DFT results

Formula	Symmetry	Case	Theory	Remark	Result
Z-phase TaCrN	P4/nmm, No. 129	-	PET-OMat-S (machine-learned potential)	-	formation enthalpy -0.78 eV per atom
Fe<sub>4</sub>GaAlSn<sub>2</sub>	Pmmm, No. 47	-	PBEsol	without LO-TO splitting	highest Γ-point phonon frequency 314 1/cm
Cl4 K2 Rb1 Tl1	P2/m	-	r2SCAN	-	lowest zone-centre optic mode frequency (negative when imaginary) 35.81 1/cm; average electronic part of the relative permittivity 2.615; directionally averaged long-wavelength refractive index 1.617
MnFePt<sub>2</sub>Ni<sub>4</sub>	C222, No. 21	-	AM05	doubtful: it includes the strain energy of another functional's geometry	excess enthalpy over a mechanical mixture of I-4m2 FePtNi<sub>2</sub> and I-4m2 MnPtNi<sub>2</sub> -4.245 meV/atom
Sc2VZn	P4/mmm	-	HSE06	not the ground state; doubtful: it includes the strain energy of another functional's geometry	formation enthalpy 0.00 eV per atom
Cs<sub>4</sub>IrO<sub>4</sub>	C2/m, No. 12	-	HSE06	-	V/N 25.3 A^3/atom
SrPd2Au	R-3m	-	rev-vdW-DF2	doubtful: it includes the strain energy of another functional's geometry	formation enthalpy -0.48 eV per atom
MgAg<sub>2</sub>SiS<sub>4</sub>	I-42m, No. 121	-	PET-OMAD-S (machine-learned potential)	without LO-TO splitting	highest Γ-point phonon frequency 492 1/cm
Mg<sub>2</sub>CuGaSe<sub>4</sub>	I-42m, No. 121	-	LDA	doubtful: it includes the strain energy of another functional's geometry	formation enthalpy -0.81 eV per atom
Ag<sub>4</sub>Zr<sub>2</sub>Se<sub>3</sub>S<sub>3</sub>	Cm, No. 8	-	r2SCAN	-	theoretical minimum vertical band gap 1.083 eV
MgCdPd<sub>3</sub>Si	R3m, No. 160	-	r2SCAN	-	unit cell dimension a 5.467 angstrom; c 11.24 angstrom; ρ<sub>calc</sub> 8.287 g cm⁻³; average nearest-neighbour interatomic distance 2.567 angstrom; shortest bond length from Si to its first coordination sphere 2.450 angstrom; d<sub>max</sub> from Si to its first coordination shell 2.450 angstrom
NaMg<sub>2</sub>AlS<sub>4</sub>	I-42m, No. 121	+2.4% biaxial strain parallel to (100), zero out-of-plane strain	r²SCAN+D3(BJ)	-	energy relative to the unstrained structure 8.812 meV/atom; avg. in-plane stress (+ = tension) 2.525 GPa
Ca<sub>3</sub>SnSe<sub>4</sub>	Cmmm, No. 65	-	PBEsol	-	ε<sub>s</sub> 19.9
WMoPtAl	F-43m	on the lattice of WMoNiAl	MACE-MPA-0 (machine-learned potential)	-	lowest zone-centre optic mode frequency (negative when imaginary) 155.1 1/cm
HfAg<sub>2</sub>In	F-43m, No. 216	-	SCAN	-	DOS near E<sub>F</sub> (about ±0.2 eV) 0.461 states/eV per atom; mean magnitude of the group velocity on the Fermi surface 5.189 10⁵ m/s
Mg3BN3	P4/mmm	-1.2% uniaxial strain along [110]	rSCAN	-	energy relative to the unstrained structure 0.796 meV/atom; tension-positive uniaxial stress -1.916 GPa
PbGe<sub>3</sub>Si	Imm2, No. 44	-1.5% strain applied along the [010] axis	PBEsol	-	lowest zone-centre optic mode frequency (negative when imaginary) 28.58 1/cm
ordered PbGe<sub>0.5</sub>Sn<sub>0.5</sub>	Pmm2, No. 25	-	LDA	without LO-TO splitting	highest Γ-point phonon frequency 201 1/cm
NiAgIn<sub>4</sub>	P4/mmm, No. 123	under an applied pressure of 6 GPa	HSE06	-	DOS near E<sub>F</sub> (about ±0.2 eV) 0.264 states/eV per atom
ScRuNiIn	F-43m, No. 216	-	HSE06	without LO-TO splitting	highest Γ-point phonon frequency 246 1/cm
AgGaSe<sub>2</sub>	P-4m2, No. 115	+2.4% uniaxial deformation along [110], cell otherwise fixed	LAK	-	energy relative to the unstrained structure 2.797 meV/atom; tension-positive uniaxial stress 1.415 GPa
SrCaPbSnO6	Pc	-	r²SCAN+rVV10	-	formation enthalpy -2.28 eV per atom
V<sub>3</sub>Mo	Fm-3m, No. 225	-	PET-OMAD-S (machine-learned potential)	-	formation enthalpy -0.08 eV per atom
ordered PtSi<sub>0.75</sub>Ge<sub>0.25</sub>	Pm, No. 6	-3% uniaxial deformation along [001], cell otherwise fixed	PBEsol	-	DOS near E<sub>F</sub> (about ±0.2 eV) 0.226 states/eV per atom; energy relative to the unstrained structure 12.92 meV/atom; tension-positive uniaxial stress -9.371 GPa